DFT results

monoclinic LaPdBi2 [P21/m] was studied in r2SCAN+rVV10, where its D_calc equals 10.15 g/cc, its E_coh equals 4.26 eV atom⁻¹ and its electronic density of states at the Fermi level N(EF) equals 0.626 per eV per atom.